1. Hg2Cd2STe3 in #156: LDA (remark: without LO-TO splitting) highest-frequency Γ mode without LO–TO splitting 268 cm⁻¹
2. CdAs2 in #98: LDA (remark: without LO-TO splitting) highest-frequency Γ mode without LO–TO splitting 257 cm⁻¹